First-principles data

## Ca<sub>2</sub>Mg<sub>9</sub>Rh<sub>4</sub>(101) slab (space group I4/mmm, #139)
DFT-r2SCAN results
specific surface energy: 0.9 J m-2

## AlSiNTe<sub>2</sub> (space group P3m1, #156)
r²SCAN+rVV10 results
net magnetization: 0.0 μ_B/atom

## CoCdS2 (space group R-3m)
r²SCAN+rVV10 results
E<sub>f</sub>: -0.5 eV/atom

## LuMg<sub>2</sub> (space group Cmcm, #63), compare: structure
DFT (LDA) results
LDA equilibrium volume: 22.99 A^3/atom
LDA-calculated formation enthalpy ΔH<sub>f</sub> at 0 K: -0.014 eV/atom
maximum atomic moment m<sub>max</sub> within the LDA: 0.00 Bohr magnetons

## BaThW<sub>4</sub>Si<sub>4</sub>C<sub>2</sub> (space group P4/mmm, #123)
DFT-PBEsol results
bulk modulus: 171 GPa

## AgZn<sub>7</sub>Ta<sub>16</sub>O<sub>48</sub>(001) slab (space group C2/m, #12)
DFT-r2SCAN results
specific surface energy: 1.2 J m-2

## ScAu2Al (space group P63/mmc)
revTPSS results
ρ: 10.71 g/cm³
DOS at E<sub>F</sub>: 0.52 per eV per atom

## Nb15MoCo16Ge12Si4 (space group I-43m), (310) surface, no spin
DFT-r2SCAN results
specific surface energy: 2.8 J m-2

## O3-Na<sub>3</sub>Ni<sub>2</sub>SbO<sub>6</sub>
r²SCAN+U results
cell volume per atom: 11 A^3/atom

## SO3 (space group R-3c)
r²SCAN+rVV10 results
bulk modulus: 211 GPa

## Zr<sub>4</sub>Ta<sub>9</sub>C<sub>11</sub> (space group P-1, #2)
DFT-r2SCAN results
bulk modulus: 250 GPa

## Mg<sub>3</sub>Pt<sub>3</sub>Au<sub>2</sub>B(010) slab (space group Pmc2<sub>1</sub>, #26)
DFT-r2SCAN results
specific surface energy: 0.9 J m-2

## B19 MoIr (space group Pmma), (100) surface, slab: large
DFT-r2SCAN results
E<sub>ads</sub>(F) from r2SCAN: -1.11 eV

## Rb<sub>2</sub>MgO<sub>2</sub> (space group I-42d, #122)
DFT-HSE06 results
net magnetization: 0.0 μ_B/atom

## KSn<sub>2</sub>I<sub>4</sub>Br (space group I4/mcm, #140)
DFT-HSE06 results
computed bandgap energy: 2.5 eV

## diiron trioxide (space group C2/m, #12)
DFT-HSE06 results
maximum local magnetic moment: 3.97 Bohr magnetons
saturation magnetization: 0.00 T
energy advantage of parallel spin alignment over the best alternative arrangement: -268.3 meV per magnetic atom
expt.: Fe2O3 (spinel, Fd-3m): saturation magnetisation = 0.524 T (cation-deficient spinel, varies with heat treatment and atmosphere); Fe2O3 (α, corundum, R-3c): ordered moment = 5 μB (for Fe, approximate, neutron diffraction)